Computed values

| Compound | Symmetry | Case | Theory | out-of-plane strain normal to (0001) [%] |
|---|---|---|---|---|
| TaCo3 | R-3m, No. 166 | under biaxial strain of -1.2% in the (0001) plane | DFT-PBEsol | 0.756 |